DFT results

When a neutral Mg-on-Na antisite in KNaMg2Bi2 (P4mm) (24-atom cell) is calculated with AM05 (remark: doubtful), the total magnetic moment per cell is 0.070 Bohr magnetons and the largest atomic spin magnetic moment is 0.007 Bohr magnetons.

We ran PET-OMAD-S (machine-learned potential) on SnPbGe10S2Se10 (Cm, No. 8) and found that its V/N is 22.6 Å³/atom.